First-principles data

formula & symmetry & system & theory & remark & result \\
\hline
amorphous indium gallium zinc oxide with an atomic ratio of In:Ga:Zn = 5:1:6 & - & O vacancy (charge +1; the missing O was bonded to 2 In and 2 Zn; nearest metals Zn at 2.0 Å, In at 2.0 Å, In at 2.1 Å, Zn at 2.2 Å and Zn at 3.1 Å) & LAK on r2SCAN geometries & not checked against measurements; a learned potential made the glass; it may ionize in a larger cell; this form is never the stable one in HSE06 & second-moment width √M$_2$ of the full In, Ga and H ESR hyperfine envelope 136.1 mT; second-moment width √M$_2$ of the full In, Ga and H ESR hyperfine envelope omitting the nucleus with the largest share of M$_2$ 26.0 mT; participation ratio (PR) of the spin density as a fraction of a roughly 160-atom cell 0.074 \\
beta-Si3N4 & P63/m & Na on Si's site & r2SCAN meta-GGA & this charge state isn't settled & d$_{NN}$(Na–N) at q = +3 2.32 Å; displacement of Na from the lattice site in charge state +3 2.58 Å; d$_{NN}$(Na–N) at q = 0 2.37 Å; displacement of Na from the lattice site in charge state 0 2.25 Å; d$_{NN}$(Na–N) at q = -1 2.24 Å; displacement of Na from the lattice site in charge state -1 2.14 Å \\